First-principles data

We ran HSE on a Ga substitutional on Fe in a sheet of Fe2NiTe2 (substitution level 1/8) (remark: doubtful: it includes the strain energy of another functional's geometry) and found that its energy of substitution is 0.13 eV.